Formula	Space group	Functional	Energy of formation [eV per atom]
tetragonal GaNi4Ca2Ge3	P-4m2, no. 115	r2SCAN meta-GGA	-0.53
Zr3PdPtAuZn3	P-6	r2SCAN meta-GGA	-0.69